When Ti6ZnSn (P4/mmm) (biaxial ε_∥ = +1.5%, (001) plane) is calculated with PBEsol, the volume per atom is 17 A^3/atom.
When SrSn2NiF8 (P2/m) is calculated with HSE06, the electron effective mass m* is 0.68 m0.
When Co4Ni3Pt (P2/m) is calculated with EAM (force field), the bulk modulus B is 184 GPa.
In experiments on unstrained SiO2 (amorphous, fused silica), the band gap is 8.7 eV. When moganite (silica) (C2/c) (uniaxial ε_[100] = +3%, ε_⊥ = 0) is calculated with DD-r2SCANH, the computed energy gap is 10.3 eV.
We ran PBEsol on Co3CuAl4 (P3m1) and found that its net spin moment is 0.4 Bohr magnetons per atom.
When Li2CuSbS4 (Pc) (biaxial ε_∥ = -1%, (001) plane) is calculated with r²SCAN, the strong-absorption onset (α = 10 μm⁻¹) is 1.747 eV, the reflectance R at λ = 589 nm is 23.83 %, the refractive index at 589 nm is 2.382, the extinction coefficient k at 589 nm is 1.034, the refractive index at 193 nm is 2.472 and the extinction coefficient k at 193 nm is 1.759.
We ran optB88-vdW on AgAl4 (R-3m) and found that its D(E) averaged from about 0.2 eV below to about 0.2 eV above E_F is 0.322 states/eV per atom.
When LiBaYICl5 (P1) (on the lattice of LiBaBiICl5) is calculated with r²SCAN, the computed E_g^dir is 4.657 eV.